DFT (PBE) gives cubic CdF$_{2}$ (ε$_{biax}$ = -1% in the (111) plane) an energy relative to the unstrained cell of 0.850 meV/atom and a mean in-plane stress, positive in tension of -0.849 GPa.

SCAN predicts that tetragonal GeO$_{2}$ (space group No. 141) has a computed band gap of 3.1 eV. Experiment gives GeO2 (rutile, P42/mnm) an optical gap of 5.35 eV (direct-allowed transition).

DFT-LDA gives monoclinic NbSe$_{2}$Br$_{2}$ (space group No. 12) ((001) biaxial strain, ε$_{∥}$ = +3.6%, ε$_{⊥}$ = 0) (remark: doubtful) a hole mass (harmonic mean over directions) of 1.507 m_e.

r2SCAN meta-GGA predicts that rhombohedral Bi (ε$_{biax}$ = -1% in the (0001) plane) has a lowest optical phonon at the zone centre (negative if imaginary) of 92.79 cm⁻¹.

PBE+D3(BJ) gives chalcopyrite MgGeAs$_{2}$ a mean electron effective mass of 0.06 m_e.

DFT (PBE) gives a sheet of MoS2 (remark: without LO-TO splitting) a highest zone-center phonon frequency of 459 cm-1.

SCAN predicts that orthorhombic strontium hafnium titanium oxide Sr$_{2}$HfTiO$_{6}$ (space group No. 25) (ε$_{biax}$ = -1.5% in the (001) plane) has a mean electron effective mass of 1.79 m_e.

SevenNet-0 (machine-learned potential) gives monoclinic Pd$_{2}$Ni$_{6}$Ge$_{7}$Si (space group No. 6) (ε$_{biax}$ = -0.5% in the (001) plane) an energy relative to the unstrained cell of 0.255 meV/atom and a mean in-plane stress, positive in tension of -0.578 GPa.

DFT (PBE) predicts that Pb2TeS (space group Fmmm) (at 4 GPa) has a density of states within about 0.2 eV of the Fermi level of 0.308 states/eV per atom.

DFT (PBE) predicts that rhombohedral lithium cobalt tantalum oxide Li$_{2}$Co$_{3}$TaO$_{8}$ (space group No. 166) has a volume of 10 Å³/atom.

DFT (PBEsol) gives trigonal niobium molybdenum nitride NbMoN$_{2}$ (space group No. 164) (ε$_{biax}$ = +3% in the (11$\bar{2}$0) plane) a lattice constant a of 2.919 Å, a lattice constant c of 5.886 Å, a density of 8.519 g/cm³, a mean distance to the nearest neighbour of 2.207 Å, a shortest distance from Mo to its first shell of neighbours of 2.196 Å and a longest distance from Mo to its first shell of neighbours of 2.207 Å.

MACE-MPA-0 (machine-learned potential) predicts that orthorhombic Ga$_{2}$Al$_{3}$P$_{4}$As (space group No. 44) has an elastic Debye temperature of 431.5 K.

r²SCAN+rVV10 gives hexagonal Pd$_{3}$Ni$_{3}$GeSi$_{2}$ (space group No. 174) (remark: doubtful: it includes the strain energy of another functional's geometry) a formation energy of -0.6 eV/atom.

DFT (PBEsol) predicts that trigonal CdZn$_{3}$SeTe$_{3}$ (space group No. 156) (4.5 GPa) has a lattice constant a of 4.156 Å, a lattice constant c of 13.85 Å, a density of 6.174 g/cm³, a mean distance to the nearest neighbour of 2.535 Å, a shortest distance from Te to its first shell of neighbours of 2.548 Å and a longest distance from Te to its first shell of neighbours of 2.691 Å.

MACE-MPA-0 (machine-learned potential) gives trigonal tantalum molybdenum chromium nitride TaMo$_{2}$CrN$_{4}$ (space group No. 156) (6 GPa) a volume of 10 Å³/atom.

revPBE+D3(BJ) predicts that chalcopyrite CuGaSe2 (space group I-42d) (+1% uniaxial strain along [110], other dimensions held) has an energy relative to the unstrained cell of 0.810 meV/atom and a uniaxial stress, positive in tension of 1.156 GPa.